First-principles data

Within r²SCAN, Sc3GeN [P4/mbm, #127] is found to have a real part ε1 of the complex permittivity for 633 nm light of 4.1 and an ε″(633 nm) of 9.7.

VCsS3 [P-1, #2] was studied in r2SCAN+rVV10, where its CBM effective mass equals 5.90 m_0.

The Mössbauer hyperfine parameters of 57Fe in Pd6Ni3Fe [P2_1/m, #11] was studied in r²SCAN, where its δ(Fe) relative to α-Fe equals 0.17 mm/s, its nuclear quadrupole splitting of Fe equals -0.11 mm/s, its Vzz(Fe) equals -0.61 ×10²¹ V/m², its asymmetry parameter η of the Fe EFG tensor equals 0.59 and its integrated spin magnetisation in the sphere centred on the iron site equals 3.46 Bohr magnetons.

Within r²SCAN, Au5Pd6Sb [Immm, #71] is found to have a lightness (L*) of 81, an a* coordinate in CIELAB color space of 1, a b* coordinate in CIELAB colour space of 7 and a CIE 1976 a,b chroma of 7.

AgNiSr2N [P4/mmm, #123] was studied in r²SCAN, where its average QTAIM charge of Sr equals 1.33 e, its average QTAIM charge of Ni equals -0.05 e, its average QTAIM charge of Ag equals -1.11 e and its average QTAIM charge of N equals -1.50 e.

Within r2SCAN + spin-orbit coupling, C22H18O6 [C2, #5] is found to have a spin-splitting energy ΔE (VB) of 0.00 meV and a conduction-band spin splitting of 0.00 meV.

GaCuKF6 [P2_1/c, #14] was studied in HSE06, where its computed smallest valence-to-conduction band separation at the same k-point equals 4.97 eV.

Rh4MgSr2P3 [P-4m2, #115] was studied in r²SCAN, where its imaginary part of the dielectric constant due to interband transitions at 3 eV equals 9.7 and its imaginary part of the dielectric constant due to interband transitions at 5 eV equals 5.1.